Al2GaSbAs2 (Imm2, orthorhombic) by r2SCAN meta-GGA => CBM effective mass 0.36 m₀